low-density amorphous InGaZnO$_{4}$ (5.24 g/cm³), O atom (bonded to 2 In and 1 Zn; 3.38 Å from the defect) at interstitial H (charge -1; as H on metal; nearest metals Zn at 1.7 Å, Zn at 1.8 Å, Zn at 3.5 Å, Ga at 3.6 Å and In at 3.7 Å) by DFT (r2SCAN) (remark: not checked against measurements; a learned potential made the glass; usually not the lowest form at this charge; includes a lasting rearrangement of the glass; without the cell's charged background, about 0.2 eV higher per unit of positive charge; with the core hole its sign may differ) → initial-state O 1s core-level binding energy shift relative to the O average in the defect-free film -0.71 eV, initial-state ΔBE(O 1s) vs. the same atom without the defect -0.39 eV
gaseous BrNO, name: nitrosyl bromide by ωB97M-V//ωB97X-D3(BJ) (remark: not checked against measurements; spin-contaminated; not a one-electron transition, so may not be a spectrum's first strong band) → VDE (fragmented anion, loosely held together) 3.17 eV
clean (0001)-oriented α-Al$_{2}$O$_{3}$ surface, O atom (bonded to O and Al of the surface) of adsorbed atomic O, adsorption density 0.73 nm⁻² by PBEsol ΔSCF on r2SCAN+rVV10 geometries (remark: less sure, as electrons probably drifted into a level that the hole pulls down) → oxygen 1s ionisation energy referred to the adsorbate-free surface's vacuum level after calibration against a single measured line 536.45 eV, E$_{B}$(O 1s) − E$_{B}$(substrate O 1s) 0.99 eV
thermal ALD of Ir on Ir(111) from Ir(C2H4)2(acac), then NH3, doses: 10 Pa for 2 s then 100 Pa for 10 s, with 5 s purges, acac: acetylacetonate by a mean-field microkinetic model on rev-vdW-DF2 (worse than guessing on published processes) (remark: this model missed its lab check; the model has no sink for the precursor's carbon, so any that stays limits growth; no sign that the precursor is stable; the precursor may go on decomposing, so the real window may end far lower; the film may be impure) → maximum deposition temperature within the ALD window, scanned from 50 to 400 °C 400 °C
full-Heusler Ni$_{2}$HfSn [Fm-3m], geometry optimized at the r²SCAN level by LAK + Boltzmann transport with a constant mean free path (remark: the same calculation in r2SCAN missed its lab check) → ordinary R$_{H}$ (295 K, B → 0) 3.38 ×10⁻¹⁰ m³/C
native oxide of tungsten, modeled as amorphous WO$_{3}$ with 4.1 OH per nm², reaction Ru(tmm)(CO)3 → Ru(tmm)(CO)2* + CO (Ru(tmm)(CO)3 = tricarbonyl(trimethylenemethane)ruthenium) at a full inhibitor layer of acetic acid (bound by AcOH + OH* → C2H3O2* + H2O; 3.4 per nm²), 1.46 nm² supercell, gas pressure 10 Pa by transition-state theory on rev-vdW-DF2//r2SCAN+rVV10 (remark: not checked against measurements; from a constrained structure, not a true saddle; one patch of a glass that a learned potential made; with estimated vibrations) → activation energy of the reaction from the adsorbed state, from the local Arrhenius slope at 250 °C 1.53 eV, common logarithm of the forward reaction rate coefficient (per second, from the adsorbed state) at 250 °C -1.7, log10 of the back-reaction rate constant in s⁻¹ at 250 °C 9.3, lg of the reactive collision probability at the surface at 250 °C -15.3
bilayer of a-HfO$_{2}$ on top of a-InGaZnO$_{4}$, O atom (bonded to 3 Hf at 2.09 to 2.22 Å and 1 Zn at 2.17 Å; 1.5 Å into the amorphous HfO2 from the interface) in a stack by hybrid DFT (HSE06) (remark: one small model of the interface) → O IAO charge (ground state) -0.89 e
hexagonal La2O3 [P-3m1], Nb on La's site by hybrid DFT (HSE06) (remark: less sure for a partly filled d or f shell; r2SCAN misplaces the host's 4f levels; the host's gap may be too narrow) → transition level ε(2+/+) measured from the VBM 3.81 eV, transition level ε(2+/+) measured down from the CBM 1.46 eV, transition level ε(+/-) measured from the VBM 4.28 eV, transition level ε(+/-) measured down from the CBM 1.00 eV
layer of CN adsorbed on the silicon-terminated (10-11) face of hexagonal-phase MoSi$_{2}$, A = 1.07 nm² by RPBE//rev-vdW-DF2 (remark: not checked against measurements; the surface itself rearranges; may be far too high, as forms that rebuild the surface were set aside) → Ē_f per adsorbate (θ = 14.1 nm⁻², zero of energy: CH$_{4}$(g), NH$_{3}$(g), H$_{2}$(g)) 3.35 eV
scission of surface-bound CCHCCHCO into surface-bound CHCCHC and CO on Co(0001) by optB88-vdW//rev-vdW-DF2 (remark: the same calculation in rev-vdW-DF2 missed its lab check) → activation energy from the adsorbed reactant 0.60 eV
iPrOH adsorbed on bare Rh(111), coverage 1.01 × 10¹⁴ cm⁻², molecular state by rev-vdW-DF2 → closest bonding distance of adsorbate O to surface Rh 2.24 Å
the gas-phase ion-pair formation e⁻ + α-terpinene → C9H13⁺ (SMILES C[CH]C1=CC=C(C)CC1) + CH3⁻ + e⁻, parent molecule: 1-isopropyl-4-methyl-1,3-cyclohexadiene by ωB97M-V//ωB97X-D3(BJ) (remark: not checked against measurements) → minimum energy thermochemically required for the reaction at 0 K 9.04 eV
the reaction AlCl2I* → AlClI* + Cl* on Al-terminated γ-TiAl(110) by optB88-vdW//rev-vdW-DF2 (remark: the same calculation in rev-vdW-DF2 missed its lab check) → activation energy from the adsorbed reactant 0.17 eV, energy of the activated complex relative to the reactant in the gas phase -1.92 eV
amorphous In-Ga-Zn oxide (In:Ga:Zn = 1:3:6), Ga atom (bonded to 4 O; 2.88 Å from the defect) at an O vacancy holding one H (charge +1; as H on metal; the missing O was bonded to 1 Ga and 3 Zn; nearest metals Zn at 1.7 Å, Zn at 1.9 Å, Zn at 2.2 Å, Ga at 2.9 Å and Zn at 2.9 Å) by DFT (r2SCAN) (remark: such values missed their lab check; a learned potential made the glass) → ⁷¹Ga quadrupole coupling constant (C_Q) 37.7 MHz, asymmetry parameter η of the electric field gradient tensor 0.51
the gas-phase dissociative electron attachment e⁻ + GaMe2(NCO) → GaMe(NCO)⁻ + CH3 by r2SCAN-D4//ωB97X-D3(BJ) (remark: not checked against measurements) → minimum energy thermochemically required for the reaction at 0 K 1.15 eV
gas-phase ion-pair dissociation e⁻ + SbO$_{2}$F → SbO$_{2}$⁺ + F⁻ + e⁻ by ωB97M-V//ωB97X-D3(BJ) (remark: not checked against measurements; unsure, as CCSD(T) disagrees; a ground state's spin is unsure) → minimum energy thermochemically required for the reaction at 0 K 10.26 eV
reaction MoH(CO)5(g) → Mo(CO)5(g) + H(g) by B2GP-PLYP-D3(BJ)//ωB97X-D3(BJ) (remark: not checked against measurements) → 0 K bond dissociation energy 1.37 eV
anatase TiO$_{2}$ supercell of 8 formula units with 2 Y and 1 Mo substituting for Ti, most stable of the configurations tested, unstressed, P1 space group, axes in the ideal anatase setting with a ≤ b by DFT (PBEsol) (remark: the same calculation in PBEsol on the r2SCAN+rVV10 structure missed its lab check; the anatase cell is partly reconstructed) → clamped-ion permittivity ε$_{∞}$,a 5.55, b-axis optical permittivity 5.88, optical-frequency dielectric constant for E ∥ c 5.15
two-atom system of uncharged Mn and Bi in free space, most stable electronic state found, E = 0 for the dissociated atoms by scalar-relativistic Hartree-Fock (remark: not checked against measurements; lacks spin-orbit coupling, which matters here) → interaction energy at a separation of 1.6 Å 20.98 eV, interaction energy at a separation of 1.8 Å 10.40 eV, interaction energy at a separation of 2 Å 4.991 eV, interaction energy at a separation of 2.2 Å 2.363 eV, interaction energy at a separation of 2.4 Å 0.935 eV
gas-phase reaction InCl3(NH2Me) → InCl3 + MeNH2 by ωB97M-V//PBE0-D3(BJ) (remark: this method missed its lab check) → bond dissociation enthalpy at 298 K 135.8 kJ mol⁻¹, reaction Gibbs free energy at 298 K and 1 bar 92 kJ mol⁻¹, reaction Gibbs free energy at 500 K and 1 bar 60 kJ mol⁻¹, reaction Gibbs free energy at 700 K and 1 bar 28 kJ mol⁻¹
wurtzite AlN alloyed with Si at 2.08% of the metal sites and C at 2.08% of the non-metal sites, cell and ions relaxed to zero stress, one Al$_{47}$SiCN$_{47}$ SQS cell, single ferroelectric domain by r2SCAN+rVV10 (remark: not checked against measurements) → piezoelectric stress coefficient e$_{33}$ 1.51 C m⁻², piezoelectric stress coefficient e$_{31}$ -0.60 C m⁻², piezoelectric stress coefficient e$_{15}$ -0.31 C m⁻², effective piezoelectric stress coefficient e$_{31}$,f of a clamped film -1.01 C m⁻²
free-standing rutile (P42/mnm) SnO$_{2}$(110) slab with 4 cation layers, in-plane cell optimized, areas taken as A$_{0}$ (as cut), no surface passivation by LDA on r2SCAN+rVV10 geometries (remark: not checked against measurements) → surface energy γ (mean of both faces) 1.3 J/m^2, total energy referenced to the bulk rutile structure (space group P42/mnm) 441.3 meV per cation, magnitude of the vacuum potential step across the slab 0.00 eV
HCOOH* → COOH* + H* on Ru(10-15) by harmonic transition-state theory on RPBE//rev-vdW-DF2 (remark: the saddle is mainly another motion than the bond's breaking) → log10 k$_{fwd}$ (s⁻¹) at 200 °C 12.0, log10 k$_{fwd}$ (s⁻¹) at 300 °C 12.2, log10 k$_{fwd}$ (s⁻¹) at 400 °C 12.4, log10(k$_{rev}$/s⁻¹) at 300 °C, per site at unit coverages 5.1, base-10 logarithm of the reactive sticking coefficient at 300 °C -0.8
OH-terminated disordered RuO$_{2}$ layer on Ru(0001) at 3.8 OH/nm², modelling native ruthenium oxide, reaction O-H* + Ru(tmm)(CO)3 → O-Ru(CO)3(tmm·H)* (Ru(tmm)(CO)3 = tricarbonyl(trimethylenemethane)ruthenium), supercell area of 1.57 nm² by rev-vdW-DF2//r2SCAN+rVV10 (remark: not checked against measurements; its electronic state is in doubt; one patch of a glass that a learned potential made) → energy change of reaction from isolated reactants to adsorbed products -1.05 eV
gaseous InMe2(OMe), name: methoxodimethylindium by binary-encounter-Bethe (BEB) theory on Hartree-Fock orbitals with an ωB97M-V threshold (remark: not checked against measurements) → total electron ionization (EI) cross-section maximum 14.5 Å², electron energy E$_{max}$ at peak ionization cross section 79 eV
H2S adsorbed on fluorinated β-Ga2O3(010), with 2.9 terminal F and 8.7 bridging F per nm², coverage 0.73 per nm², intact by rev-vdW-DF2//r2SCAN+rVV10 (remark: not checked against measurements; the surface is metastable, as it has a lower form) → adsorbate binding energy E$_{b}$ (more negative = stronger binding) -1.13 eV
Ru(0001)/bcc Ta(110) CSL heterointerface containing Si, 1 solute per 0.76 nm², 6:5 surface unit cell match, twist angle 19.5°, Ta strain 0.2% and -1.8% by RPBE (remark: not checked against measurements; an idealized interface, with no sites tried inside the Ta) → segregation energy at the most stable site, relative to a substitutional site in bulk Ru (negative = favorable segregation) -0.44 eV
the aqueous cleavage of the Si-O bond of Si(OSiH3)2(OH)-OSiH3 (a cluster model of SiO2) by HF2⁻ with NH4⁺, 3 further explicit waters, etchant at 1 mol/L, its parts already together, associative path by PBE0-D3(BJ)/SMD//B3LYP-D4 (remark: this method missed its lab check; the change with temperature is unreliable) → base-10 logarithm of the per-bond Eyring rate in s⁻¹ at 80 °C and a pre-associated etchant concentration of 1 mol L⁻¹ 2.0
Si [Fd-3m], Sb_Si at the (111) extrinsic stacking fault, charge state 0, carrier included as in heavily doped material, relative to the bulk site by PBEsol on rescaled r2SCAN geometries (VASP) (remark: not checked against measurements) → E$_{site}$ at d = 1.2 Å from the fault center (cubic layer) 0.003 eV, E$_{site}$ at d = 2.0 Å from the fault center (hexagonal layer) -0.031 eV, E$_{site}$ at d = 4.3 Å from the fault center (hexagonal layer) -0.035 eV
silicon-doped germanium (Fd-3m) with a substitutional dopant concentration of 3.4×10²⁰ cm⁻³ (0.781 at.%), periodic charge-neutral doping, pristine r2SCAN lattice constants, SOC not included, using the L-valley conduction band edge by HSE06 on r2SCAN geometries (remark: not checked against measurements) → Ω$_{cell}$ × rms electron–dopant matrix element M$_{kk}$′ for k and k′ 0.96 Å⁻¹ apart at 0.02 eV from the band edge 14 eV Å³
Sb_Si substitutional defect at the coincidence-site interface of tetragonal-phase WSi$_{2}$(110) and Ti-terminated TiN(111), A = 0.71 nm² per solute, coincidence lattice of 4:9 surface meshes, azimuthal rotation 0.2°, TiN strained by 1.2% and 0.4% by RPBE (remark: the same calculation in r2SCAN missed its lab check; an idealized interface, with no sites tried inside the TiN; the conductor would break within itself first) → Rice-Wang change in cleavage work per impurity atom (negative when embrittling), impurity left on the TiN side of the cleaved interface -2.67 eV
SiH$_{3}$N(CH$_{3}$)$_{2}$* → N(CH$_{3}$)$_{2}$* + SiH$_{3}$* step on the Si-terminated PtSi(011) surface, indexed with b < a < c by rev-vdW-DF2 (remark: not checked against measurements) → energy change of the surface reaction, each species adsorbed on its own -0.66 eV